Calculations on V4ZnAlN2 (space group P-6m2) with DFT-PBEsol (remark: without LO-TO splitting) yield a highest-frequency Γ mode without LO–TO splitting of 653 cm^-1.
With DFT-PBEsol, we obtain for MnAg2SnTe4 (space group I-42m) a lowest ω_opt(Γ) (< 0 if imaginary) of 34.64 cm^-1.
Calculations on Cu2O (space group Pn-3m) (+3% shear strain between [110] and [001]) with DFT-HSE06 yield an avg. NN distance r_NN of 1.853 Å, a minimum first-shell distance around Cu of 1.851 Å and a longest Cu bond length in the first coordination shell of 1.857 Å.
With DFT-r2SCAN, we obtain for ReB2 (space group R-3m) (-1.6% biaxial strain in the (10-10) plane) a unit-cell parameter a of 2.976 Å, a unit-cell edge length c of 20.65 Å, a theoretical density of 13.25 g/cm3, an avg. NN distance r_NN of 1.898 Å, a minimum first-shell distance around Re of 2.146 Å and a longest Re bond length in the first coordination shell of 2.465 Å. When unstrained ReB2 (hexagonal, P63/mmc) is measured, the density is 12.68 g/cm³ (theoretical density from lattice).
With SevenNet-0 (machine-learned potential), we obtain for cubic NiGaAl (space group F-43m) (remark: without LO-TO splitting) a highest-frequency Γ mode without LO–TO splitting of 249 cm^-1.
Calculations on wurtzite CdS (at 3 GPa) with DD-r²SCANH yield a computed lowest direct band-gap energy E_dir of 2.689 eV. Experiment gives CdS (P63mc) at ambient pressure a band gap of 2.53 eV (298 K).
Calculations on Au (space group Fm-3m) (+1.5% uniaxial strain along [111]) with DFT-r2SCAN (remark: doubtful: the k-mesh, or the interpolation on it, may be too coarse) yield an average strain perpendicular to the loading direction of -0.656 %.
Calculations on rhombohedral Ga2SeS (space group R3m) with SevenNet-l3i5+D3(BJ) (machine-learned potential) yield a volume of 23.0 Å3/atom.
With DFT (LDA), we obtain for hexagonal ZrNbMoN3 (space group P6322) an E_form of -1.33 eV atom⁻¹.
Calculations on D03 Fe3Al (biaxially strained by +3.6% in the (111) plane, cell otherwise fixed) with DFT-HSE06 yield a total magnetic moment per atom of 2.11 μ_B/atom. In experiments on unstrained Fe3Al (Fm-3m), the saturation moment per atom is 1.3 μB.
Calculations on cubic Pt2CuIn (space group Fm-3m) with SCAN+rVV10 yield an E_form of -0.34 eV atom⁻¹.
With r²SCAN+D3(BJ)-ATM, we obtain for orthorhombic SrScInO4 (space group Cmc21) (remark: doubtful) a hole effective mass (harmonic mean over directions) of 2.361 m_e.